compound & symmetry & system & theory & E(ε) − E(0) [meV per atom] & average in-plane stress (tensile positive) [GPa] \\
\hline
Cs1 H4 N2 Rb1 & Pm, monoclinic & under biaxial strain of -1.5% in the (001) plane & PET-MAD-S 1.6+D3(BJ) (machine-learned potential) & 0.551 & -0.358 \\